1. rhombohedral GaInMgO4 in R3m, No. 160, (0001)-plane biaxial strain: +0.8%: revTPSS mean electron effective mass 0.23 m_e
2. rhombohedral BN2Sc in R3m, No. 160: TASK mean electron effective mass 1.36 m_e